{"compound": "ordered Cs₀.₇₅Rb₀.₂₅CN", "space_group": "Fmm2, no. 42", "method": "r2SCAN", "volume [Å³ per atom]": 30.1}
{"compound": "HgPbSe2", "space_group": "Pmc21", "method": "PET-OMat-S (machine-learned potential)", "remark": "without LO-TO splitting", "highest Γ-point phonon frequency [cm⁻¹]": 167}
{"compound": "RbTaF6", "space_group": "Fm-3m", "system": "+1% uniaxial strain along [001]", "method": "r²SCAN+D3(BJ)-ATM", "static dielectric constant": 3.4}
{"compound": "V₅Pb", "space_group": "Cmmm, no. 65", "method": "PBEsol", "enthalpy of formation [eV/atom]": 0.15}
{"compound": "Li2Cu2TiS4", "space_group": "I-42m", "method": "mBJ", "calculated lowest direct band-gap energy E_dir [eV]": 1.904}
{"compound": "Sr₃SSe₂", "space_group": "P3̄m1, no. 164", "method": "PBEsol", "volume [Å³ per atom]": 28.7}
{"compound": "AuSn", "space_group": "Fm-3m", "method": "HSE06", "remark": "doubtful", "electronic density of states near the Fermi level (within about 0.4 eV) [states/eV per atom]": 0.473}
{"compound": "Zn₆SeS₅", "space_group": "P6̄2m, no. 189", "method": "HSE06", "calculated lowest direct band-gap energy E_dir [eV]": 1.435}
{"compound": "MgCdZn2Se3S", "space_group": "Cm", "method": "PBEsol", "direction-averaged optical dielectric constant": 6.421, "directionally averaged long-wavelength refractive index": 2.534}
{"compound": "KLaIn₂I₅Cl", "space_group": "P1, no. 1", "method": "PBEsol", "remark": "without LO-TO splitting", "highest Γ-point phonon frequency [cm⁻¹]": 216}
{"compound": "Co₆SiGe₂", "space_group": "P6̄2m, no. 189", "method": "MACE-MPA-0 (machine-learned potential)", "remark": "without LO-TO splitting", "highest Γ-point phonon frequency [cm⁻¹]": 354}
{"compound": "Na₂ZnGeCl₆", "space_group": "R3, no. 146", "method": "r2SCAN", "density [g/cm3]": 2.539, "avg. NN distance rNN [Å]": 2.393, "a-axis length [Å]": 6.720, "lattice parameter c [Å]": 19.90, "average of the 6 shortest interatomic distances from the Na site [Å]": 2.833}
{"compound": "W₈Hg", "space_group": "I4/mmm, no. 139", "system": "+3.6% [001] uniaxial strain", "method": "PBEsol", "lowest q = 0 optical phonon frequency ν_opt (minus sign if imaginary) [cm⁻¹]": 68.48}
{"compound": "Ni₂Cu", "space_group": "P3̄m1, no. 164", "method": "PBEsol", "electronic density of states near the Fermi level (within about 0.4 eV) [states/eV per atom]": 1.292, "spin polarization P close to the Fermi level [%]": -44.54, "largest atomic spin magnetic moment [Bohr magnetons]": 0.442}
{"compound": "ordered In₀.₂₅Ga₀.₂₅Al₀.₅Sb", "space_group": "Cm, no. 8", "method": "WC", "enthalpy of formation [eV/atom]": -0.12}
{"compound": "TaGaF6", "space_group": "Fm-3m", "method": "r²SCAN+SOC", "enthalpy of formation [eV/atom]": -3.03}
{"compound": "ordered TiS₀.₅Se₁.₅", "space_group": "P3̄m1, no. 164", "method": "rVV10", "bulk elastic modulus [GPa]": 39}
{"compound": "Ge₆S₃Se₂Te", "space_group": "C2/m, no. 12", "method": "TM", "calculated band gap [eV]": 0.00}
{"compound": "CsNa₂Au₃Br₆", "space_group": "C2/m, no. 12", "method": "B1WC", "calculated band gap [eV]": 4.07}
{"compound": "MnPd₈", "space_group": "I4/mmm, no. 139", "method": "r²SCAN+rVV10", "volume [Å³ per atom]": 14.7}
{"compound": "CuAu₂PdIn", "space_group": "P3m1, no. 156", "method": "PBEsol", "density [g/cm3]": 12.75, "avg. NN distance rNN [Å]": 2.600, "a-axis length [Å]": 4.334, "lattice parameter c [Å]": 5.432, "average of the 8 shortest interatomic distances from the Pd site [Å]": 2.802}
{"compound": "ordered La₂GaSi₁.₅Ge₁.₅", "space_group": "C2, no. 5", "method": "PBEsol", "electronic density of states near the Fermi level (within about 0.4 eV) [states/eV per atom]": 0.430, "maximum phonon frequency at Γ (simulation cell) [cm⁻¹]": 413.1, "formation energy referenced to the Imm2 phases of La₂GaSi₃ and La₂GaGe₃ [meV per atom]": 3.764}
{"compound": "In2AlGaB2P6", "space_group": "P1", "method": "r²SCAN+rVV10", "enthalpy of formation [eV/atom]": -0.30}
{"compound": "WHf₃Te₈", "space_group": "P6̄m2, no. 187", "method": "r²SCAN+rVV10", "volume [Å³ per atom]": 29.5}